First-principles data

- NiMnTi2O6 (R3): r2SCAN+U rms displacement along one axis at 0 K (Ni) 0.039 Å, rms displacement along one axis at 0 K (Mn) 0.042 Å, rms displacement along one axis at 0 K (Ti) 0.038 Å, rms displacement along one axis at 0 K (O) 0.053 Å
- BaCu2Si2O7 (Pnma): r2SCAN meta-GGA rms displacement along one axis at 0 K (Ba) 0.039 Å, rms displacement along one axis at 0 K (Cu) 0.041 Å, rms displacement along one axis at 0 K (Si) 0.042 Å, rms displacement along one axis at 0 K (O) 0.058 Å
- Gd₃Cu₃Sb₄ (I4̄3d): r2SCAN meta-GGA rms displacement along one axis at 0 K (Gd) 0.036 Å, rms displacement along one axis at 0 K (Cu) 0.045 Å, rms displacement along one axis at 0 K (Sb) 0.035 Å
- Ba₂SrF₆ (Immm): r2SCAN meta-GGA rms displacement along one axis at 0 K (Ba) 0.037 Å, rms displacement along one axis at 0 K (Sr) 0.041 Å, rms displacement along one axis at 0 K (F) 0.066 Å
- Na3AlH6 (P21/c): r2SCAN meta-GGA rms displacement along one axis at 0 K (Na) 0.074 Å, rms displacement along one axis at 0 K (Al) 0.057 Å, rms displacement along one axis at 0 K (H) 0.149 Å
- Cs2CeCl6 (P-3m1): r2SCAN+rVV10 rms displacement along one axis at 0 K (Cs) 0.052 Å, rms displacement along one axis at 0 K (Ce) 0.040 Å, rms displacement along one axis at 0 K (Cl) 0.069 Å
- Ca₃Cr₃N₅ (P1̄): r2SCAN meta-GGA rms displacement along one axis at 0 K (Ca) 0.051 Å, rms displacement along one axis at 0 K (Cr) 0.040 Å, rms displacement along one axis at 0 K (N) 0.061 Å
- Mn (I-43m): r2SCAN meta-GGA rms displacement along one axis at 0 K (Mn) 0.046 Å
- vacancy-ordered double perovskite cesium tellurium iodide: r2SCAN+rVV10 rms displacement along one axis at 0 K (Cs) 0.058 Å, rms displacement along one axis at 0 K (Te) 0.041 Å, rms displacement along one axis at 0 K (I) 0.054 Å
- FrK₄F₅ (C2/m): r2SCAN meta-GGA rms displacement along one axis at 0 K (Fr) 0.041 Å, rms displacement along one axis at 0 K (K) 0.062 Å, rms displacement along one axis at 0 K (F) 0.076 Å
- sodium chlorate (NaClO₃) (P2₁3): r2SCAN meta-GGA rms displacement along one axis at 0 K (Na) 0.071 Å, rms displacement along one axis at 0 K (Cl) 0.051 Å, rms displacement along one axis at 0 K (O) 0.074 Å
- beta-sodium manganese dioxide: r2SCAN+U rms displacement along one axis at 0 K (Na) 0.059 Å, rms displacement along one axis at 0 K (Mn) 0.039 Å, rms displacement along one axis at 0 K (O) 0.055 Å